Simulation summary

Calculations on a neutral oxygen vacancy defect (Vac_O) (site 3 of 3) in SnSi2O6 (C2, no. 5) (36-atom cell, from the pure elements) with MACE-MPA-0 (machine-learned potential) yield a formation energy of 4.19 eV.

With PET-OMat-S (machine-learned potential), we obtain for a neutral calcium vacancy defect (Vac_Ca) in CaF2 (I4/mmm, no. 139) (under +1% of biaxial strain in the (001) plane, 24-atom cell, Ca-rich) a formation energy of 13.42 eV.

Calculations on a neutral oxygen interstitial (O_i) in ordered Sn0.5Ge0.5 (R-3m, no. 166) (28-atom cell, Sn-rich) with revPBE (remark: doubtful: it includes the strain energy of another functional's geometry) yield a formation energy of -0.96 eV.

With r²SCAN, we obtain for a neutral zinc-on-tin antisite defect (Zn_Sn) in ZnSnP2 (P-4m2, no. 115) (32-atom cell, from the pure elements) a formation energy of 1.16 eV.

Calculations on a neutral Mn vacancy in InMnO3 (P63/mmc) (30-atom cell, from the pure elements) with vdW-DF (remark: not the ground state; doubtful: it includes the strain energy of another functional's geometry) yield a formation energy of 3.47 eV.

Calculations on a neutral nitrogen vacancy defect (Vac_N) (site 1 of 4) in TiMoN2 (P3m1, no. 156) (32-atom cell, from the pure elements) with PET-OMat-S (machine-learned potential) yield a formation energy of 3.41 eV.

With GGA-PBEsol, we obtain for a neutral antimony vacancy defect (Vac_Sb) in half-Heusler NbFeSb (24-atom cell, from the pure elements) a formation energy of 6.06 eV.

With GGA-PBEsol, we obtain for a neutral Cl interstitial in K2WCl6 (Fm-3m) (36-atom cell, from the pure elements) a formation energy of 2.93 eV.

Calculations on a neutral Mo interstitial in 2H-MoSe2 (P63/mmc) (24-atom cell, Se-rich) with r²SCAN+rVV10 (remark: doubtful: it includes the strain energy of another functional's geometry) yield a formation energy of 5.44 eV.

With GGA-PBEsol, we obtain for a neutral oxygen vacancy defect (Vac_O) (next to 1 Ta and 1 Ti) in Ba3TaTi2O9 (P-3m1, no. 164) (30-atom cell, from the pure elements) (remark: doubtful: it includes the strain energy of another functional's geometry) a formation energy of 6.49 eV.

Calculations on a neutral phosphorus vacancy defect (Vac_P) in B2NP (P3m1, no. 156) (36-atom cell, from the pure elements) with r²SCAN yield a formation energy of 2.78 eV.

With RPBE, we obtain for a neutral selenium vacancy defect (Vac_Se) in a sheet of HfSeTe (36-atom cell, from the pure elements) (remark: doubtful: it includes the strain energy of another functional's geometry) a formation energy of 3.50 eV.